DFT results

Task: estimate the transition-state theory on PBEsol result for a single Rh adatom at a B-type step on Rh(111) with Ge in every other edge site (remark: the same calculation in r2SCAN+rVV10 missed its lab check on barriers; the adatom is metastable, as it's lower once it enters or rearranges the surface; the added element's arrangement is assumed).
Answer: rate per path of descending the step by a hop (25 °C) 100 s⁻¹, rate per path of descending the step by a hop (100 °C) 12000 s⁻¹, rate per path of descending the step by a hop (250 °C) 2.8e+06 s⁻¹ and rate per path of descending the step by a hop (400 °C) 5.7e+07 s⁻¹

Task: estimate the transition-state theory on RPBE with PBEsol's prefactor result for Ir/Ir(111), single adatom at an A-type step with alternating Ir and Ru edge atoms (remark: the same calculation in r2SCAN+rVV10 missed its lab check on barriers; the added element's arrangement is assumed).
Answer: rate per path of descending the step by a hop (25 °C) 100000 s⁻¹, rate per path of descending the step by a hop (100 °C) 3e+06 s⁻¹, rate per path of descending the step by a hop (250 °C) 1.4e+08 s⁻¹ and rate per path of descending the step by a hop (400 °C) 1.2e+09 s⁻¹

Q: What does transition-state theory on r2SCAN+rVV10 with PBEsol's prefactor give for a single ruthenium adatom at the Ti-substituted A step (square microfacet) of Ru(0001), Ti in every third edge site (remark: this method missed its lab check on barriers; the adatom is metastable, as it's lower once it enters or rearranges the surface; the slab's magnetism may be an artefact; the added element's arrangement is assumed)?
A: The rate per path of descending the step by a hop (25 °C) is 9.4e-05 s⁻¹, the rate per path of descending the step by a hop (100 °C) is 0.20 s⁻¹, the rate per path of descending the step by a hop (250 °C) is 1300 s⁻¹ and the rate per path of descending the step by a hop (400 °C) is 160000 s⁻¹.

Q: What does transition-state theory on r2SCAN+rVV10 give for one adsorbed Cu atom at a step along the close-packed direction of Cu(100) with an alternating Cu–Al edge (remark: this method missed its lab check on barriers; the added element's arrangement is assumed)?
A: The rate per path of descending the step by a hop (25 °C) is 0.79 s⁻¹, the rate per path of descending the step by a hop (100 °C) is 280 s⁻¹, the rate per path of descending the step by a hop (250 °C) is 230000 s⁻¹ and the rate per path of descending the step by a hop (400 °C) is 9.4e+06 s⁻¹.

Q: What does transition-state theory on RPBE with r2SCAN+rVV10's prefactor give for one adsorbed Mo atom at a step along the close-packed direction of Mo(110) with an alternating Mo–In edge (remark: the same calculation in r2SCAN+rVV10 missed its lab check on barriers; the adatom is metastable, as it's lower once it enters or rearranges the surface; the added element's arrangement is assumed)?
A: The rate per path of descending the step by a hop (25 °C) is 1.6e-21 s⁻¹, the rate per path of descending the step by a hop (100 °C) is 1e-14 s⁻¹, the rate per path of descending the step by a hop (250 °C) is 5.5e-07 s⁻¹ and the rate per path of descending the step by a hop (400 °C) is 0.011 s⁻¹.